Hf5Te4 in I4/m, Sn on the Hf site (13-fold site), site fraction 1/15 by GGA-PBEsol → density of states N(E) averaged over approximately E_F ± 0.4 eV 0.534 states/eV per atom
Pt2Si in I4/mmm by v2-sregTM → density of states N(E) averaged over approximately E_F ± 0.4 eV 0.266 states/eV per atom
FeCoNi5Pt in Immm by HISS (remark: doubtful: the cell isn't fully relaxed) → density of states N(E) averaged over approximately E_F ± 0.4 eV 0.283 states/eV per atom, spin polarization around the Fermi energy -37.11 %, largest single-site spin moment (m_max) 3.340 μB, mixing energy relative to FeCoPt6 and FeCoNi6 in the Fm-3m structure -130.5 meV/atom
YAgIn5 in P4/mmm, Cd on the In site (12-fold site), site fraction 1/20 by LDA → density of states N(E) averaged over approximately E_F ± 0.4 eV 0.428 states/eV per atom
Hf7TaC6N2 in Cm by r2SCAN-L → density of states N(E) averaged over approximately E_F ± 0.4 eV 0.209 states/eV per atom
ZrZn3 in P63/mmc, neutral Zn vacancy, 24-atom supercell by LDA → density of states N(E) averaged over approximately E_F ± 0.4 eV 0.453 states/eV per atom
SrCa3Au4 in P4/mmm by HSE → density of states N(E) averaged over approximately E_F ± 0.4 eV 0.547 states/eV per atom
ZrMnPt2 in P4/mmm, neutral Pt vacancy, 32-atom supercell by GGA-PBEsol → density of states N(E) averaged over approximately E_F ± 0.4 eV 0.608 states/eV per atom, spin polarization around the Fermi energy -67.97 %, total magnetic moment per cell 22.63 μB, largest single-site spin moment (m_max) 3.042 μB